crystal & system & method & remark & result \\
\hline
reaction of SiH(CH$_3$)$_3$ with HCl to form SiHCl(CH$_3$)$_2$ and CH$_4$ in the gas phase & - & ωB97X-D3(BJ) & - & singlet TS entropy relative to isolated reactants (T = 298 K, p = 1 bar) -137.8 J/(mol K); ΔZPVE from the separated reactants to the singlet TS 7.1 kJ/mol \\
gas-phase reaction HfCpCl3 + Si(NH2)3 → HfCpCl2 + SiCl(NH2)3 & second reactant: a molecular model of a K centre, which is a threefold Si with an unpaired electron; surface modeled: silicon nitride & ωB97X-D3(BJ) & another of the model's groups binds in the highest saddle, which may lie too low & doublet TS entropy relative to isolated reactants (T = 298 K, p = 1 bar) -220.0 J/(mol K); ZPVE term in the enthalpy barrier for the doublet channel with respect to infinitely separated reactants 10.1 kJ/mol \\
the gas-phase oxygen transfer MoI4 + N2O → MoOI4 + N2 & - & ωB97X-D3(BJ) & spin-contaminated & singlet TS entropy relative to isolated reactants (T = 298 K, p = 1 bar) -136.3 J/(mol K); ΔZPVE from the separated reactants to the singlet TS -7.0 kJ/mol \\
the gas-phase reaction Hf(CH3)2Cp2 + SiH(OSiH3)3 → HfH(CH3)2Cp + Si(OSiH3)3(cyclo[CHCHCHCHCH]) & second reactant: a molecular model of a hydride; surface modeled: silica & ωB97X-D3(BJ) & another of the model's groups binds in the highest saddle, which may lie too low & singlet TS entropy relative to isolated reactants (T = 298 K, p = 1 bar) -226.0 J/(mol K); ΔZPVE from the separated reactants to the singlet TS 4.9 kJ/mol \\
formation of CoH(CH$_3$)(CO)$_2$(NO) from Co(CO)$_2$(NO) and CH$_4$ by gas-phase oxidative addition & - & ωB97X-D3(BJ) & spin-contaminated & singlet TS entropy relative to isolated reactants (T = 298 K, p = 1 bar) -142.5 J/(mol K); ΔZPVE from the separated reactants to the singlet TS -0.1 kJ/mol \\
metathesis reaction MoCl$_5$ + Zn(C$_2$H$_5$)$_2$ → Mo(C$_2$H$_5$)Cl$_4$ + Zn(C$_2$H$_5$)Cl in the gas phase & - & ωB97X-D3(BJ) & - & doublet TS entropy relative to isolated reactants (T = 298 K, p = 1 bar) -195.9 J/(mol K); ZPVE term in the enthalpy barrier for the doublet channel with respect to infinitely separated reactants 1.9 kJ/mol \\
the gas-phase protolysis WOF4 + HCl → WOClF3 + HF & - & ωB97X-D3(BJ) & - & singlet TS entropy relative to isolated reactants (T = 298 K, p = 1 bar) -143.2 J/(mol K); ΔZPVE from the separated reactants to the singlet TS 3.6 kJ/mol \\
formation of Mo(SiH$_3$O)(OH)I$_2$ from MoO$_2$I$_2$ and SiH$_4$ via gas-phase addition & - & ωB97X-D3(BJ) & - & singlet TS entropy relative to isolated reactants (T = 298 K, p = 1 bar) -148.3 J/(mol K); ΔZPVE from the separated reactants to the singlet TS -0.5 kJ/mol \\
TiI4 + SiH2Cl2 → TiClI3 + SiH2ClI (gas-phase ligand exchange) & - & ωB97X-D3(BJ) & - & singlet TS entropy relative to isolated reactants (T = 298 K, p = 1 bar) -165.2 J/(mol K); ΔZPVE from the separated reactants to the singlet TS 2.2 kJ/mol \\
gas-phase oxidative addition Pt(CH3)2(cod) + SiH4 → PtH(SiH3)(CH3)2(cod) & cod: 1,5-cyclooctadiene & ωB97X-D3(BJ) & - & singlet TS entropy relative to isolated reactants (T = 298 K, p = 1 bar) -160.3 J/(mol K); ΔZPVE from the separated reactants to the singlet TS 10.2 kJ/mol \\
gas-phase reaction Hf(CH3)2Cp2 + Si(OH)2(OSiH3)2 → Hf(OSi(OH)(OSiH3)2)(CH3)Cp2 + CH4 & second reactant: a molecular model of a geminal silanol; surface modeled: silica & ωB97X-D3(BJ) & - & singlet TS entropy relative to isolated reactants (T = 298 K, p = 1 bar) -229.6 J/(mol K); ΔZPVE from the separated reactants to the singlet TS 5.0 kJ/mol \\
the gas-phase addition OsO4 + SiH4 → OsO2(SiH3O)(OH) & - & ωB97X-D3(BJ) & - & singlet TS entropy relative to isolated reactants (T = 298 K, p = 1 bar) -126.0 J/(mol K); ΔZPVE from the separated reactants to the singlet TS 0.9 kJ/mol \\
the gas-phase reaction Mo(MeCp)(CO)2(NO) + Si(OH)4 → Mo(OSi(OH)3)(CO)2(NO) + MeCpH & second reactant: a molecular model of a silanol, in a model with no Si-H; surface modeled: silica; MeCpH: 1-methylcyclopentadiene & ωB97X-D3(BJ) & another of the model's groups binds in the highest saddle, which may lie too low & singlet TS entropy relative to isolated reactants (T = 298 K, p = 1 bar) -199.8 J/(mol K); ΔZPVE from the separated reactants to the singlet TS -9.0 kJ/mol \\
the gas-phase oxidative addition Ru(C2H5)Cp(CO) + Si2H6 → Ru(C2H5)(SiH3)2Cp(CO) & - & ωB97X-D3(BJ) & - & singlet TS entropy relative to isolated reactants (T = 298 K, p = 1 bar) -168.9 J/(mol K); ΔZPVE from the separated reactants to the singlet TS 8.2 kJ/mol \\
gas-phase reaction HfCp2Cl2 + cyclo[NHSiH2NHSiH2] → Hf(NHSiH2NHSiH2Cl)Cp2Cl & second reactant: a molecular model of a silazane ring of two Si; surface modeled: silicon nitride & ωB97X-D3(BJ) & a structure keeps a stray imaginary mode & singlet TS entropy relative to isolated reactants (T = 298 K, p = 1 bar) -208.0 J/(mol K); ΔZPVE from the separated reactants to the singlet TS 10.1 kJ/mol \\
reaction of RhH(CO)$_4$ with HI to form RhI(CO)$_4$ and H$_2$ in the gas phase & - & ωB97X-D3(BJ) & - & singlet TS entropy relative to isolated reactants (T = 298 K, p = 1 bar) -130.1 J/(mol K); ΔZPVE from the separated reactants to the singlet TS 0.6 kJ/mol \\
reaction of SiH$_2$I$_2$ with HCl to form SiHClI$_2$ and H$_2$ in the gas phase & - & ωB97X-D3(BJ) & - & singlet TS entropy relative to isolated reactants (T = 298 K, p = 1 bar) -131.8 J/(mol K); ΔZPVE from the separated reactants to the singlet TS 1.2 kJ/mol \\
gas-phase reaction MoOCl4 + Si(OH)2(OSiH3)2 → MoO(OSi(OH)(OSiH3)2)Cl3 + HCl & second reactant: a molecular model of a geminal silanol; surface modeled: silica & ωB97X-D3(BJ) & - & singlet TS entropy relative to isolated reactants (T = 298 K, p = 1 bar) -210.2 J/(mol K); ΔZPVE from the separated reactants to the singlet TS -7.5 kJ/mol \\
gas-phase abstraction Ta((CH3)3CN)(N(CH3)2)3 + H → Ta(CH3C(CH2)(CH3)N)(N(CH3)2)3 + H2 & - & ωB97X-D3(BJ) & - & doublet TS entropy relative to isolated reactants (T = 298 K, p = 1 bar) -79.5 J/(mol K); ZPVE term in the enthalpy barrier for the doublet channel with respect to infinitely separated reactants -7.1 kJ/mol \\
the gas-phase ligand exchange TiF4 + SiH(CH3)3 → TiHF3 + SiF(CH3)3 & - & ωB97X-D3(BJ) & - & singlet TS entropy relative to isolated reactants (T = 298 K, p = 1 bar) -153.7 J/(mol K); ΔZPVE from the separated reactants to the singlet TS 3.6 kJ/mol \\
reaction of IrF$_6$ with CH$_3$OH to form Ir(CH$_3$O)F$_5$ and HF in the gas phase & - & ωB97X-D3(BJ) & - & activation entropy at 298 K and 1 bar (from separated reactants, quartet path) -118.3 J/(mol K); zero-point contribution to the activation enthalpy (from separated reactants, quartet path) -11.3 kJ/mol \\
the gas-phase oxidative addition RhCl(PF3) + CH4 → RhH(CH3)Cl(PF3) & - & ωB97X-D3(BJ) & - & triplet-path activation entropy from the free reactants (298 K, 1 bar) -115.3 J/(mol K); vibrational zero-point energy of the triplet transition state relative to that of the isolated reactants -8.3 kJ/mol \\
gas-phase reaction MoOF4 + Si(OH)(CH3)(OSiH3)2 → MoO(OSi(CH3)(OSiH3)2)F3 + HF & second reactant: a molecular model of a silanol beside a methyl; surface modeled: a low-k organosilicate & ωB97X-D3(BJ) (ωB97X-V for some structures) & - & singlet TS entropy relative to isolated reactants (T = 298 K, p = 1 bar) -192.0 J/(mol K); ΔZPVE from the separated reactants to the singlet TS -4.6 kJ/mol \\
gas-phase ligand-exchange reaction WCl$_5$ + SiH$_3$N(CH$_3$)$_2$ → W(N(CH$_3$)$_2$)Cl$_4$ + SiH$_3$Cl & - & ωB97X-D3(BJ) & - & doublet TS entropy relative to isolated reactants (T = 298 K, p = 1 bar) -209.6 J/(mol K); ZPVE term in the enthalpy barrier for the doublet channel with respect to infinitely separated reactants 10.9 kJ/mol \\
gas-phase silylation reaction ScCl$_3$ + SiH$_4$ → Sc(SiH$_3$)Cl$_2$ + HCl & - & ωB97X-D3(BJ) & - & singlet TS entropy relative to isolated reactants (T = 298 K, p = 1 bar) -120.2 J/(mol K); ΔZPVE from the separated reactants to the singlet TS -3.1 kJ/mol \\
gas-phase oxidative addition Ir(MeCp) + H2O → IrH(MeCp)(OH) & - & ωB97X-D3(BJ) & - & singlet TS entropy relative to isolated reactants (T = 298 K, p = 1 bar) -161.6 J/(mol K); ΔZPVE from the separated reactants to the singlet TS -0.8 kJ/mol \\
gas-phase H$_2$O activation by Ru(dmbd)(CO)$_2$ to form the oxidative addition product RuH(dmbd)(OH)(CO)$_2$ & dmbd: 2,3-dimethylbutadiene & ωB97X-D3(BJ) & - & singlet TS entropy relative to isolated reactants (T = 298 K, p = 1 bar) -156.9 J/(mol K); ΔZPVE from the separated reactants to the singlet TS -1.7 kJ/mol \\
reaction of TiCl$_4$ with HI to form TiCl$_3$I and HCl in the gas phase & - & ωB97X-D3(BJ) & - & singlet TS entropy relative to isolated reactants (T = 298 K, p = 1 bar) -124.8 J/(mol K); ΔZPVE from the separated reactants to the singlet TS -3.1 kJ/mol \\
gas-phase reaction SiCl3(CH2CH2CH3) + Si(OH)2(OSiH3)2 → Si(OH)(OSiH3)2(OSiCl2(CH2CH2CH3)) + HCl & second reactant: a molecular model of a geminal silanol; surface modeled: silica & ωB97X-D3(BJ) & - & singlet TS entropy relative to isolated reactants (T = 298 K, p = 1 bar) -230.4 J/(mol K); ΔZPVE from the separated reactants to the singlet TS 2.4 kJ/mol \\
metathesis reaction MoO$_2$Br$_2$ + Al(C$_2$H$_5$)$_3$ → MoO$_2$(C$_2$H$_5$)Br + Al(C$_2$H$_5$)$_2$Br in the gas phase & - & ωB97X-D3(BJ) & - & singlet TS entropy relative to isolated reactants (T = 298 K, p = 1 bar) -206.0 J/(mol K); ΔZPVE from the separated reactants to the singlet TS 6.1 kJ/mol \\
the gas-phase reaction CH3C(O)OH + Si(OH)(OSiH3)3 → H2O + Si(OSiH3)3(OC(O)(CH3)) & second reactant: a molecular model of a lone silanol; surface modeled: silica & ωB97X-D3(BJ) & - & singlet TS entropy relative to isolated reactants (T = 298 K, p = 1 bar) -239.0 J/(mol K); ΔZPVE from the separated reactants to the singlet TS 6.8 kJ/mol \\
reaction of SiHCl$_3$ with CH$_3$OH to form SiCl$_3$OCH$_3$ and H$_2$ in the gas phase & - & ωB97X-D3(BJ) & - & singlet TS entropy relative to isolated reactants (T = 298 K, p = 1 bar) -157.6 J/(mol K); ΔZPVE from the separated reactants to the singlet TS -5.4 kJ/mol \\